PET-MAD-S 1.6 (machine-learned potential) gives orthorhombic LaLuAg2Cu2Zn6 (space group Imm2, no. 44) a polycrystalline shear modulus in the Voigt-Reuss-Hill approximation of 37.28 GPa, a polycrystalline Young's modulus (Hill) of 98.00 GPa, a highest Γ-point phonon frequency of the simulation cell of 231.3 cm-1, an energy relative to the composition-weighted average of LaAgCuZn3 and LuAgCuZn3 in their P-6m2 forms of 5.767 meV/atom, a Poisson's ratio (Hill) of 0.314 and a polycrystalline P-wave velocity of 4.021 km s⁻¹. MACE-MPA-0 (machine-learned potential) gives hexagonal CuCNO (space group P63mc, no. 186) an atomic volume of 13.5 Å^3/atom. r²SCAN predicts that monoclinic AgBTe2 (space group C2/m, no. 12) has a ΔEf of 0.07 eV atom⁻¹. PBEsol gives tetragonal Hf7Ir (space group I4/mmm, no. 139) (remark: without LO-TO splitting) a highest optical phonon frequency at Γ of 168 cm-1. HSE06 predicts that tetragonal AgHg2GaS4 (space group I-42m, no. 121) (under biaxial strain of -1% in the (001) plane) has a calculated Eg^dir of 1.199 eV, a strain energy of 0.828 meV/atom and an average in-plane stress (tensile positive) of -0.559 GPa. PET-OMAD-S+D3(BJ) (machine-learned potential) gives trigonal Mg4GeSiO8 (space group P3m1, no. 156) (remark: without LO-TO splitting) a highest optical phonon frequency at Γ of 945 cm-1. TPSSh predicts that tetragonal PbTiO3 (space group P4mm) has a calculated Eg of 2.61 eV. r²SCAN gives trigonal Mg3Zn3S2Te4 (space group P3m1, no. 156) a crystallographic density Dx of 4.232 g/cm^3, an avg. NN distance rNN of 2.549 Å, a lattice parameter a of 4.258 Å, a c-axis length of 21.08 Å and an average distance from the Mg site to its 4 nearest neighbors of 2.661 Å.